Calculated properties

* reaction Si(SiH3)Cl(g) + e⁻ → SiCl⁺(g) + SiH3(g) + 2e⁻: r2SCAN-D4//ωB97X-D3(BJ) (remark: not checked against measurements) thermochemical threshold energy at 0 K 9.73 eV
* α-cristobalite SiO2(101) with 4.9 single silanols per nm², C atom (in C2H5Al; bonded to 2 H and Al) of the adsorbed product of the step O-AlMe2* + H → O-AlMe(CH2)* + H2 (earlier: AlMe3 monomer binds at O-H and loses Me as CH4), coverage 0.61 per nm²: r2SCAN on r2SCAN+rVV10 geometries (remark: the product may have lower forms; less sure, as electrons probably drifted into a level that the hole pulls down) Bader charge of C (with the core hole, counting its charge) -1.15 e, local spin moment of C (with the core hole) 0.48 μB, adsorbate's gain of Bader electrons with the core hole (which overstates the charge transfer) 0.20
* isolated neutral C–O diatomic system, ΔE = E_pair − ΣE_atom, lowest electronic state identified: scalar-relativistic CCSD(T) (remark: not checked against measurements) interaction energy (0.6 Å apart) 63.53 eV, interaction energy (0.7 Å apart) 24.43 eV, interaction energy (0.8 Å apart) 4.407 eV, interaction energy (0.9 Å apart) -5.346 eV, interaction energy (1 Å apart) -9.598 eV
* AlClI3* → AlClI2* + I* on the Al-terminated Al3Ti(110) surface: RPBE//rev-vdW-DF2 (remark: this method puts whole depositions too far uphill; a bond is so stretched that an adsorbate may be little more than its pieces) reaction energy (each species adsorbed separately) -0.94 eV
* gas-phase dissociative ionization e⁻ + GeH3(SiMe3) → GeH2(SiMe3)⁺ + H + 2 e⁻: PBE0-D3(BJ)//ωB97X-D3(BJ) (remark: not checked against measurements) thermochemical threshold energy at 0 K 10.23 eV
* gaseous LaCp2, name: bis(cyclopentadienyl)lanthanum: ωB97X-D3(BJ) shortest La-C distance (center to ligand) 2.720 Å, longest La-C distance (center to ligand) 2.802 Å, Cp-La-Cp angle 131 degrees
* wurtzite Al0.83Sc0.17N with La on 4.17% of the cation sites, stress-free, one quasi-random Al38Sc8La2N48 cell, single domain: r2SCAN (remark: not checked against measurements) elastic constant C11 319 GPa, elastic constant C12 138 GPa, elastic constant C13 118 GPa, elastic constant C33 283 GPa, elastic constant C44 95 GPa
* a free-standing (111) film of 5 cation layers cut from non-polar orthorhombic (Pbcn) HfO2, indexed on a 4.9 × 5.7 × 5.2 Å cell, with 2 × (O replaced by NH) on each face per 48 Å² cell: LDA on r2SCAN+rVV10 geometries (remark: not checked against measurements; it may have no barrier to the lower form; only metastable) surface energy (mean of both faces, relative to the crystal and free NH3 and H2O at 0 K) 2.2 J/m², energy relative to the bulk monoclinic (P21/c) phase and free NH3 and H2O at 0 K 843.3 meV per cation, energy change from the bare film (per O replaced by NH, taking up NH3 and giving off H2O, negative if favorable) 0.932 eV
* gaseous Cu(NHMe), name: (methylamido)copper: binary-encounter-Bethe (BEB) theory on Hartree-Fock orbitals with an ωB97M-V threshold (remark: not checked against measurements; Hartree-Fock's electronic state may differ from DFT's) peak total electron-impact ionization cross section 8.73 Å², electron energy at the peak of the ionization cross section 90 eV
* OH/H-terminated Ge(100)-(2×1) (one of each per dimer, all OH on the same side of the dimer row), band of the Mo-O stretch of O bonded to Ge and Mo (mixed with the Ge-O stretch of O bonded to Ge and Mo; one mode per cell) at the reacting site after the step O-H* + MoO2Cl2 → O-MoO2Cl* + HCl, simulation cell of 1.3 nm²: PBEsol (remark: not checked against measurements; the product may have lower forms; rough, from few k-points) infrared intensity (per cell, summed over both in-plane directions) 1300 km/mol
* 3C-SiC (F-43m), C on Si's site next to interstitial H, in its lowest form at each charge: r2SCAN (remark: not checked against measurements) lowest principal value of the elastic dipole (positive if it expands the crystal) (charge +1, Fermi level at the valence band top) -13.0 eV, middle principal value of the elastic dipole (positive if it expands the crystal) (charge +1, Fermi level at the valence band top) -13.0 eV, highest principal value of the elastic dipole (positive if it expands the crystal) (charge +1, Fermi level at the valence band top) 11.3 eV
* Mo3B2 (No. 127): PBEsol (remark: not checked against measurements) ballistic conductance per area (across the (001) plane) 0.769 ×10¹⁵ S/m², ballistic conductance per area (across the (100) plane) 0.916 ×10¹⁵ S/m², ballistic conductance per area (across the (110) plane) 0.890 ×10¹⁵ S/m², ballistic conductance per area (across the (101) plane) 0.773 ×10¹⁵ S/m², ballistic conductance per area (across the (111) plane) 0.790 ×10¹⁵ S/m², ballistic conductance per area (mean over all planes) 0.850 ×10¹⁵ S/m²
* elementary step CH2C(CH2)N* + * → CH2CN* + CH2* on Cu(111): r2SCAN+rVV10//rev-vdW-DF2 (remark: the same calculation in rev-vdW-DF2 missed its lab check) activation barrier from the adsorbed reactant 1.25 eV
* aqueous oxidation of the Si-Si bond of SiF-Si under the dimer of a nine-atom cage cut from Si(100) and capped with H (a cluster model of silicon) by HO2⁻, stepwise oxidative pathway, 1 M etchant, 3 added explicit waters: ωB97M-V/SMD//B3LYP-D4 (remark: this method missed its lab check) Gibbs energy of the reactant complex relative to the separated reactants (25 °C) 20.1 kJ/mol, Gibbs energy of the first transition state relative to the separated reactants (Si-O forms, 25 °C) 21.0 kJ/mol, Gibbs energy of the intermediate relative to the separated reactants (adduct, 25 °C) -20.8 kJ/mol, Gibbs energy of the second transition state relative to the separated reactants (Si-O forms, Si-Si breaks and O-O breaks, 25 °C) -5.8 kJ/mol, Gibbs energy of the product complex relative to the separated reactants (25 °C) -529.7 kJ/mol
* gas-phase EI fragmentation pathway AlH2(PH3) + e⁻ → AlH(PH3) + H⁺ + 2e⁻: r2SCAN-D4//ωB97X-D3(BJ) (remark: not checked against measurements) thermochemical threshold energy at 0 K 16.25 eV
* the reaction Rh(acac)(CO)2* → Rh(CH3C(O)CC(CH3)O)(CO)2* + H* on Al/Rh-terminated RhAl(110), acac: acetylacetonate: harmonic transition-state theory on RPBE//rev-vdW-DF2 (remark: further bonds break past the saddle) log10 of the forward rate constant in s⁻¹ (200 °C) 13.0, log10 of the forward rate constant in s⁻¹ (300 °C) 13.1, log10 of the forward rate constant in s⁻¹ (400 °C) 13.1, log10 of the backward rate constant in s⁻¹ (300 °C, per site at unit coverages) 5.0, log10 of the reaction probability per collision from the gas (300 °C) -3.9